Simulation summary

formula	system	method	remark	result
amorphous Ga-Zn oxide (Ga:Zn = 1:5)	O atom (bonded to 1 Ga and 2 Zn; 3.84 Å from the defect) at interstitial H (charge -1; as H on metal; nearest metals Zn at 1.7 Å, Zn at 1.8 Å, Zn at 2.8 Å, Zn at 3.3 Å and Zn at 3.4 Å)	LAK on r2SCAN geometries	such values missed their lab check; a learned potential made the glass; usually not the lowest form at this charge	¹⁷O NMR quadrupolar coupling parameter C_Q 4.81 MHz
amorphous 1:4:1 indium-gallium-zinc oxide	O atom (bonded to 3 Ga; 3.08 Å from the defect) at an O vacancy (charge 0; the missing O was bonded to 3 Ga; nearest metals Ga at 1.5 Å, Ga at 1.7 Å, Ga at 2.5 Å, Ga at 3.3 Å and Ga at 3.5 Å)	LAK on r2SCAN geometries	such values missed their lab check; a learned potential made the glass	¹⁷O NMR quadrupolar coupling parameter C_Q 3.99 MHz
amorphous phase of InGaZnO4 (270 K/ps quench)	O atom (bonded to 3 Ga; 3.14 Å from the defect) at interstitial H (charge +1; as a hydroxyl; nearest metals Zn at 2.3 Å, Zn at 2.5 Å, Ga at 2.7 Å, Ga at 3.0 Å and In at 3.0 Å)	LAK on r2SCAN geometries	such values missed their lab check; a learned potential made the glass	¹⁷O NMR quadrupolar coupling parameter C_Q 5.52 MHz
Ga2O3 in the amorphous state	O atom (bonded to 3 Ga; 1.99 Å from the defect) at interstitial H (charge -1; as a hydroxyl; nearest metals Ga at 2.4 Å, Ga at 2.5 Å, Ga at 2.7 Å, Ga at 2.9 Å and Ga at 3.2 Å)	LAK on r2SCAN geometries	such values missed their lab check; a learned potential made the glass; metals trap two of the electrons; includes a lasting rearrangement of the glass; the sign means little, as η is near 1	¹⁷O NMR quadrupolar coupling parameter C_Q -3.98 MHz
amorphous 2:3:1 indium-gallium-zinc oxide	O atom (bonded to 1 In and 2 Ga; 2.66 Å from the defect) at an O vacancy holding one H (charge +1; as H on metal; the missing O was bonded to 3 In and 1 Ga; nearest metals In at 2.3 Å, In at 2.4 Å, Ga at 2.4 Å, In at 2.5 Å and Ga at 2.8 Å)	LAK on r2SCAN geometries	such values missed their lab check; a learned potential made the glass	¹⁷O NMR quadrupolar coupling parameter C_Q 5.14 MHz
In2O3 in the amorphous state	O atom (bonded to 4 In; to 3 In without the defect; 2.65 Å from the defect) at interstitial H (charge -1; as H on metal; nearest metals In at 1.8 Å, In at 2.0 Å, In at 2.9 Å, In at 3.1 Å and In at 3.1 Å)	HSE06 on r2SCAN geometries	such values missed their lab check; a learned potential made the glass; usually not the lowest form at this charge; includes a lasting rearrangement of the glass	¹⁷O NMR quadrupolar coupling parameter C_Q 2.04 MHz
a-Ga-Zn-O (cation ratio Ga:Zn = 1:2)	O atom (bonded to 4 Zn; 3.13 Å from the defect) at an O vacancy (charge 0; the missing O was bonded to 2 Ga and 2 Zn; nearest metals Ga at 1.5 Å, Zn at 1.5 Å, Ga at 1.9 Å, Zn at 2.9 Å and Ga at 3.5 Å)	DFT (r2SCAN)	such values missed their lab check; a learned potential made the glass	¹⁷O NMR quadrupolar coupling parameter C_Q -2.60 MHz; ηQ 0.88
a-Ga-Zn-O (cation ratio Ga:Zn = 5:1)	O atom (bonded to 2 Ga and 1 Zn; 3.55 Å from the defect) at an O vacancy holding one H (charge -1; as H on metal; the missing O was bonded to 3 Ga; nearest metals Ga at 1.5 Å, Ga at 1.5 Å, Ga at 1.8 Å, Ga at 3.3 Å and Ga at 3.5 Å)	LAK on r2SCAN geometries	such values missed their lab check; a learned potential made the glass; metals trap two of the electrons	¹⁷O NMR quadrupolar coupling parameter C_Q 5.89 MHz
amorphous 1:3:6 indium-gallium-zinc oxide	O atom (bonded to 1 Ga and 3 Zn at 1.81 to 2.36 Å), defect-free quenched configuration #5	DFT (r2SCAN)	such values missed their lab check; a learned potential made the glass	¹⁷O NMR quadrupolar coupling parameter C_Q 4.15 MHz; ηQ 0.45
amorphous 3:2:1 indium-gallium-zinc oxide	O atom (bonded to 3 In and 2 Zn; 2.32 Å from the defect) at an O vacancy (charge 0; the missing O was bonded to 2 In, 1 Ga and 1 Zn; nearest metals In at 1.7 Å, Ga at 1.8 Å, Zn at 2.2 Å, In at 2.4 Å and In at 3.4 Å)	DFT (r2SCAN)	such values missed their lab check; a learned potential made the glass; the sign means little, as η is near 1	¹⁷O NMR quadrupolar coupling parameter C_Q -1.74 MHz; ηQ 0.91
amorphous In-Ga-Zn oxide (In:Ga:Zn = 2:1:2)	O atom (bonded to 2 In and 1 Ga; 3.99 Å from the defect) at an O vacancy holding one H (charge +1; as H on metal; the missing O was bonded to 2 In and 1 Zn; nearest metals In at 2.0 Å, Zn at 2.1 Å, In at 2.1 Å, Zn at 2.9 Å and Ga at 3.6 Å)	HSE06 on r2SCAN geometries	such values missed their lab check; a learned potential made the glass	¹⁷O NMR quadrupolar coupling parameter C_Q 4.50 MHz
amorphous 1:2:1 indium-gallium-zinc oxide	O atom (bonded to 1 In, 1 Ga and 1 Zn; 3.09 Å from the defect) at an O vacancy (charge 0; the missing O was bonded to 1 In, 1 Ga and 1 Zn; nearest metals In at 1.3 Å, Ga at 1.7 Å, Zn at 3.2 Å, In at 3.4 Å and Zn at 3.5 Å)	HSE06 on r2SCAN geometries	such values missed their lab check; a learned potential made the glass; includes a lasting rearrangement of the glass	¹⁷O NMR quadrupolar coupling parameter C_Q 4.72 MHz
amorphous In-Ga oxide (In:Ga = 1:2)	O atom (bonded to 3 Ga; 2.46 Å from the defect) at an O vacancy (charge +2; the missing O was bonded to 3 Ga; nearest metals Ga at 1.9 Å, Ga at 2.2 Å, Ga at 2.6 Å, In at 2.8 Å and Ga at 3.1 Å)	LAK on r2SCAN geometries	such values missed their lab check; a learned potential made the glass; includes a lasting rearrangement of the glass	¹⁷O NMR quadrupolar coupling parameter C_Q 5.93 MHz
a-Ga-Zn-O (cation ratio Ga:Zn = 2:1)	O atom (bonded to 2 Ga and 1 Zn at 1.80 to 1.99 Å) (the higher in coupling of 2 such), defect-free quenched configuration #3	HSE06 on r2SCAN geometries	such values missed their lab check; a learned potential made the glass	¹⁷O NMR quadrupolar coupling parameter C_Q 5.98 MHz
amorphous In-Zn oxide (In:Zn = 2:1)	O atom (bonded to 3 In and 1 Zn; 3.10 Å from the defect) at an O vacancy with one H 2.5 Å away (charge -1; as H on metal; the missing O was bonded to 4 In; the metals nearest to the vacant site are In at 1.6 Å, In at 1.9 Å, In at 2.4 Å, In at 2.6 Å and Zn at 3.6 Å)	HSE06 on r2SCAN geometries	such values missed their lab check; a learned potential made the glass; it may ionize in a larger cell; metals trap two of the electrons, and in HSE06 such forms are almost never as stable as charge +1	¹⁷O NMR quadrupolar coupling parameter C_Q 4.83 MHz
a-In-Ga-O (cation ratio In:Ga = 2:1)	O atom (bonded to 4 In; 3.44 Å from the defect) at an O vacancy (charge 0; the missing O was bonded to 1 In and 2 Ga; nearest metals In at 1.5 Å, Ga at 1.9 Å, In at 3.2 Å, Ga at 3.2 Å and Ga at 3.4 Å)	HSE06 on r2SCAN geometries	such values missed their lab check; a learned potential made the glass; includes a lasting rearrangement of the glass	¹⁷O NMR quadrupolar coupling parameter C_Q 0.85 MHz
amorphous 2:1:3 indium-gallium-zinc oxide	O atom (bonded to 1 In and 3 Zn; 3.72 Å from the defect) at interstitial H (charge -1; as H on metal; nearest metals Zn at 1.7 Å, In at 1.9 Å, Zn at 2.9 Å, Zn at 3.4 Å and Ga at 3.5 Å)	DFT (r2SCAN)	such values missed their lab check; a learned potential made the glass; usually not the lowest form at this charge; includes a lasting rearrangement of the glass	¹⁷O NMR quadrupolar coupling parameter C_Q -1.95 MHz; ηQ 0.77
amorphous In-Ga oxide (In:Ga = 3:1)	O atom (bonded to 2 In and 1 Ga at 1.88 to 2.13 Å), defect-free, quenched sample 8	HSE06 on r2SCAN geometries	such values missed their lab check; a learned potential made the glass	¹⁷O NMR quadrupolar coupling parameter C_Q 3.68 MHz
a-In-Ga-O (cation ratio In:Ga = 1:5)	O atom (bonded to 2 Ga; 2.94 Å from the defect) at an O vacancy (charge 0; the missing O was bonded to 1 In and 2 Ga; nearest metals Ga at 1.3 Å, Ga at 1.4 Å, In at 2.6 Å, Ga at 3.3 Å and In at 3.7 Å)	LAK on r2SCAN geometries	such values missed their lab check; a learned potential made the glass	¹⁷O NMR quadrupolar coupling parameter C_Q -6.72 MHz
a-In-Ga-O (cation ratio In:Ga = 1:1)	O atom (bonded to 1 In and 2 Ga at 1.89 to 2.11 Å), defect-free quenched configuration #8	DFT (r2SCAN)	such values missed their lab check; a learned potential made the glass	¹⁷O NMR quadrupolar coupling parameter C_Q -2.90 MHz; ηQ 0.67
a-Ga-Zn-O (cation ratio Ga:Zn = 1:1)	O atom (bonded to 2 Ga and 2 Zn; 3.56 Å from the defect) at an O vacancy holding two H (charge +2; as one H on metal and a hydroxyl; the missing O was bonded to 2 Ga and 1 Zn; nearest metals Ga at 1.7 Å, Ga at 1.9 Å, Zn at 2.3 Å, Zn at 2.7 Å and Ga at 3.4 Å)	DFT (r2SCAN)	such values missed their lab check; a learned potential made the glass	¹⁷O NMR quadrupolar coupling parameter C_Q 2.02 MHz; ηQ 0.54
a-In-Zn-O (cation ratio In:Zn = 1:5)	O atom (bonded to 1 In and 3 Zn; 3.60 Å from the defect) at interstitial H (charge +1; as a hydroxyl; nearest metals Zn at 2.2 Å, Zn at 2.4 Å, Zn at 2.4 Å, Zn at 2.7 Å and In at 2.7 Å)	DFT (r2SCAN)	such values missed their lab check; a learned potential made the glass; includes a lasting rearrangement of the glass; the sign means little, as η is near 1	¹⁷O NMR quadrupolar coupling parameter C_Q 2.34 MHz; ηQ 0.93
amorphous 4:1:1 indium-gallium-zinc oxide	O atom (bonded to 2 In, 1 Ga and 1 Zn at 1.92 to 2.25 Å), defect-free quenched configuration #7	HSE06 on r2SCAN geometries	such values missed their lab check; a learned potential made the glass	¹⁷O NMR quadrupolar coupling parameter C_Q -2.47 MHz
amorphous 5:1:6 indium-gallium-zinc oxide	O atom (bonded to 1 In and 3 Zn; 3.18 Å from the defect) at an O vacancy with one H 2.5 Å away (charge -1; as H on metal; the missing O was bonded to 3 In; the metals nearest to the vacant site are In at 1.9 Å, In at 2.2 Å, In at 2.4 Å, In at 2.5 Å and Ga at 3.6 Å)	HSE06 on r2SCAN geometries	such values missed their lab check; a learned potential made the glass; it may ionize in a larger cell; metals trap two of the electrons, and in HSE06 such forms are almost never as stable as charge +1; includes a lasting rearrangement of the glass	¹⁷O NMR quadrupolar coupling parameter C_Q -1.19 MHz